With TASK, we obtain for a neutral Lu vacancy (site 2 of 3) in LaY2Lu3O9 (space group Cm) (30-atom cell) a net spin moment of the cell of 3 μB and a largest spin moment on one atom of 0.709 μB. Calculations on the Al_Sn defect (site 1 of 2) in ordered Na0.5Li0.5SnBr3 (space group R3, rhombohedral) (1/6 substitution) with LDA yield a net spin moment of the cell of 1 μB and a largest spin moment on one atom of 0.214 μB. With PBEsol, we obtain for the V_P^0 defect in ordered GaP0.25As0.75 (space group Amm2, orthorhombic) (supercell size: 32 atoms) (remark: doubtful: the moment doesn't fit the electron count, so bands are partly filled on this k-mesh) a net spin moment of the cell of 0.661 μB and a largest spin moment on one atom of 0.069 μB. Calculations on the N_O defect (next to 1 Mg and 3 Sn) in MgSnO2 (space group Ama2, orthorhombic) (1/16 substitution) with revTPSS yield a net spin moment of the cell of 1 μB and a largest spin moment on one atom of 0.196 μB. With PBEsol, we obtain for Ni6V6O19Cl2 (space group P1, triclinic) (small pair separation) a net spin moment of the cell of 10 μB and a largest spin moment on one atom of 1.446 μB. With r2SCAN+rVV10, we obtain for a neutral Mg vacancy in Mg6NiO8 (space group Fm-3m) (30-atom cell) a net spin moment of the cell of 2 μB and a largest spin moment on one atom of 0.286 μB. Calculations on the As_In^0 defect (next to 3 As and 1 P) in In3P2As (space group P63mc, hexagonal) (supercell size: 36 atoms) with BLYP yield a net spin moment of the cell of 0.000 μB and a largest spin moment on one atom of 0.000 μB. Calculations on the Bi_S defect (6-fold site) in RaMg2S3 (space group Immm, orthorhombic) (1/27 substitution) with PBEsol yield a net spin moment of the cell of 1 μB and a largest spin moment on one atom of 0.299 μB. Calculations on the S_Br defect (site 1 of 3) in NaGaBr4 (sodium tetrabromogallate) (space group Pnma, orthorhombic) (1/16 substitution) with r2SCAN+D3(BJ)-ATM yield a net spin moment of the cell of 1 μB and a largest spin moment on one atom of 0.594 μB. With r2SCAN, we obtain for the Ta_V defect in MgVO3 (space group Cmcm, orthorhombic) (1/6 substitution) (remark: doubtful) a net spin moment of the cell of 6 μB. Calculations on the Mo_Te^0 defect in ordered MoS0.5SeTe0.5 (space group R3m, rhombohedral) (supercell size: 24 atoms) with r2SCAN yield a net spin moment of the cell of 2 μB and a largest spin moment on one atom of 1.660 μB. With r2SCAN+rVV10, we obtain for the Hg_In defect in BaInCrF6 (space group P3m1, trigonal) (1/6 substitution) (remark: doubtful: the cells may be in different spin or electronic states, so their differences needn't come from the stated change) a net spin moment of the cell of 19 μB. With r2SCAN, we obtain for the Sb_Pt defect in Sr3ZnPtO6 (space group R-3c, rhombohedral) (1/4 substitution) a net spin moment of the cell of 1 μB and a largest spin moment on one atom of 0.285 μB. With PBEsol, we obtain for the V_Sc^0 defect (site 2 of 3) in Sc5InN6 (space group Pmmm, orthorhombic) (supercell size: 48 atoms) (remark: doubtful: the moment doesn't fit the electron count, so bands are partly filled on this k-mesh) a net spin moment of the cell of 0.616 μB and a largest spin moment on one atom of 0.088 μB. Calculations on the Al_P^0 defect (site 3 of 8) in ordered Ga0.125Al0.875P (space group P3m1, trigonal) (supercell size: 48 atoms) with WC (remark: doubtful) yield a net spin moment of the cell of 0.137 μB and a largest spin moment on one atom of 0.014 μB. With r2SCAN, we obtain for the Bi_Zn defect (next to 4 S) in ordered Cd0.25Zn0.75S0.5Se0.5 (space group R3m, rhombohedral) (1/12 substitution) a net spin moment of the cell of 1 μB and a largest spin moment on one atom of 0.311 μB.